Simulation summary

Calculations on Ga₃AlN₄ [R3m] with GFN1-xTB (tight binding) yield a lowest optical phonon at the zone centre (negative if imaginary) of 74.48 cm⁻¹.

With r2SCAN+D3(BJ)-ATM, we obtain for YAsO₃ [R3m] a volume of 17 Å³/atom.

Calculations on SnGe₇C₄ [C2] with r2SCAN yield a computed band gap of 0.0 eV.

Calculations on HfNbMo₂ [Pm] with r2SCAN yield a mean distance from the Hf site to its 14 nearest neighbours of 3.026 Å.

Calculations on CsY2TlSe4 [P-6m2] (+1% uniaxial strain along [0001], other dimensions held) with HSE06 yield a computed band gap of 2.4 eV.

Calculations on Sn₅GeSi₄C₂ [Cm] ((001) plane strained biaxially by +2%, remaining dimensions unchanged) with HSE06 yield a computed band gap of 0.0 eV.

With PBEsol, we obtain for NiCu [I4₁/amd] a resistivity times mean free path, ρλ (in the basal plane) of 11.50 10⁻¹⁶ Ω m² and a resistivity times mean free path, ρλ (along c) of 11.81 10⁻¹⁶ Ω m².

Calculations on CsInI₂ [R3̄m] with r2SCAN yield a hole mass (harmonic mean over directions) of 1.564 m_e.

With PBEsol, we obtain for Sc₂InAlN₄ [R3̄m] (under biaxial strain of -1.5% in the (0001) plane) an energy relative to the unstrained cell of 7.970 meV/atom and a mean in-plane stress, positive in tension of -7.809 GPa.

Calculations on Rb₄K₄SeS₃ [Pm] with PBEsol yield a longitudinal speed of sound in a polycrystal of 3.360 km/s, a transverse speed of sound in a polycrystal of 1.843 km/s and an elastic Debye temperature of 191.9 K.

Calculations on LiFeF₄ [Cmmm] with MS1 yield a magnetic moment of 0.0 μB/atom.

With SevenNet-l3i5 (machine-learned potential), we obtain for BaCdOS [P6₃mc] a bulk modulus of 50 GPa.

With PBEsol, we obtain for Ag2Pt5Cu [I4/mmm] a volume of 15 Å³/atom.

Calculations on Li2CdCl2Br2 [Cmmm] with MS1 yield an electron effective mass of 0.38 m_e.

Calculations on Mg₂Zn₃CdSe₂Te₄ [C2] with r2SCAN yield a hole mass (harmonic mean over directions) of 0.330 m_e, a highest zone-centre vibration of the computed cell of 284.7 cm⁻¹ and an energy of mixing from MgZn2SeTe2 and MgCd2SeTe2 in the Imm2 structure of 6.155 meV/atom.

With GLLB-SC, we obtain for SrCaS₂ [R3̄m] a hole mass (harmonic mean over directions) of 0.642 m_e.

With MACE-MPA-0 (machine-learned potential), we obtain for Sn₄SiGe₃ [R3m] a formation energy of 0.1 eV/atom.

With HISS, we obtain for Al7P6Sb [R3m] a computed band gap of 0.6 eV.

With GW (G0W0@HSE06), we obtain for zircon-type titanium orthosilicate a computed band gap of 5.0 eV.

With PBEsol, we obtain for MgCd₃Te₄ [Pmm2] a volume of 34 Å³/atom.

With RPA@r2SCAN, we obtain for Ta2Nb3W [R-3m] a formation energy of 0.1 eV/atom.

With LDA, we obtain for HfZrTiSe₆ [P3m1] (in the HfZrTiS₆ lattice) a computed band gap of 0.0 eV.

With r2SCAN+SOC, we obtain for Ag₂SnSe₂Te [Cmc2₁] a computed band gap of 0.2 eV.

With r2SCAN, we obtain for B₇N₆Sb [R3m] a density of states within about 0.4 eV of the Fermi level of 0.057 states/eV per atom.

With HSE06, we obtain for LaMn₂Al₂C [P4/mmm] a magnetic moment of 1.0 μB/atom.

In experiments on unstrained In2O3 (bixbyite), the band gap is 2.7 eV (approximate, at zone centre, ARPES). With HSE06, we obtain for Rh2O3(II)-type indium(III) oxide ((001) plane strained biaxially by +4.5%, remaining dimensions unchanged) a computed band gap of 1.8 eV.

Calculations on Ca₄Au [Pm3̄m] with r2SCAN yield a density of states within about 0.2 eV of the Fermi level of 0.949 states/eV per atom.

With vdW-DF-cx, we obtain for MoO₂I₂ [C2/c] (at 4 GPa) a volume of 22 Å³/atom.

Calculations on SrZrP₂O₈ [C2/m] with r2SCAN yield a volume of 14 Å³/atom.

Calculations on Ti3Co4Zn [R-3m] with r2SCAN yield a lattice constant a of 4.151 Å, a lattice constant c of 20.40 Å, a density of 7.278 g/cm³ and a mean distance to the nearest neighbour of 2.504 Å.

With r2SCAN, we obtain for Y₃FeNi₂ [P4/mmm] (remark: without LO-TO splitting) a highest zone-center phonon of 203 cm-1.

Calculations on FeB-type LaCu with PBEsol yield a bulk modulus of 55 GPa.